Computed values

Hf3Zr3Al2N2 (Amm2), +3.6% biaxial strain in the (100) plane, other dimensions held | DFT (PBEsol) | ⟨dNN⟩: 2.404 Å | shortest N–X distance (X in the first shell): 2.252 Å | maximum distance from N to its first-shell neighbors: 2.312 Å
zircon-type scandium orthophosphate, +2% biaxial strain in the (001) plane, other dimensions held | DFT (PBE) | ⟨dNN⟩: 1.673 Å | shortest Sc–X distance (X in the first shell): 2.250 Å | maximum distance from Sc to its first-shell neighbors: 2.265 Å
Ni2PdSn (Fm-3m), on the lattice of Ni2CuSn | DFT (PBEsol) | ⟨dNN⟩: 2.553 Å | mean bond length between the Pd site and its 8 nearest neighbours: 2.553 Å
WTiO4 (Cmmm), +2.4% shear strain between [100] and [010] | DFT (PBE) | ⟨dNN⟩: 1.991 Å | shortest O–X distance (X in the first shell): 1.969 Å | maximum distance from O to its first-shell neighbors: 2.030 Å
ScSbSe2Te, two-dimensional crystal, +0.5% biaxial strain in its plane | DFT-LDA | ⟨dNN⟩: 2.767 Å | out-of-plane distance between the outermost atoms: 6.629 Å | shortest Sc–X distance (X in the first shell): 2.780 Å | maximum distance from Sc to its first-shell neighbors: 2.797 Å
ZrSn2SiO8 (P3m1), on the lattice of TiSn2SiO8 | DFT (PBEsol) | ⟨dNN⟩: 1.761 Å | mean bond length between the Zr site and its 4 nearest neighbours: 1.888 Å
WMo3S4Se4 (P3m1), +1.8% shear strain between [11-20] and [1-100] | PBE+D3(BJ) | ⟨dNN⟩: 2.450 Å | shortest S–X distance (X in the first shell): 2.398 Å | maximum distance from S to its first-shell neighbors: 2.422 Å
Ni2AuSn (Cmcm, #63), +2.4% uniaxial strain along [100], other dimensions held | DFT (PBEsol) | ⟨dNN⟩: 2.602 Å | shortest Sn–X distance (X in the first shell): 2.592 Å | maximum distance from Sn to its first-shell neighbors: 3.121 Å
gallium(II) telluride (GaTe), two-dimensional crystal, on the lattice of GaSe | DFT (PBE) | ⟨dNN⟩: 2.534 Å | out-of-plane distance between the outermost atoms: 5.286 Å | mean bond length between the Te site and its 3 nearest neighbours: 2.620 Å
diplatinum silicide (Pt2Si) (I4/mmm, #139), +1% biaxial strain in the (001) plane, other dimensions held | DFT (PBEsol) | ⟨dNN⟩: 2.479 Å | shortest Pt–X distance (X in the first shell): 2.479 Å | maximum distance from Pt to its first-shell neighbors: 2.972 Å
PtNiGeSi (Pmn21, #31), +3% uniaxial strain along [010], other dimensions held | DFT-LDA | ⟨dNN⟩: 2.399 Å | shortest Si–X distance (X in the first shell): 2.359 Å | maximum distance from Si to its first-shell neighbors: 2.484 Å
GeSi2 (P-3m1, #164), +3.6% biaxial strain in the (0001) plane, other dimensions held | DFT (PBEsol) | ⟨dNN⟩: 2.399 Å | shortest Si–X distance (X in the first shell): 2.371 Å | maximum distance from Si to its first-shell neighbors: 2.456 Å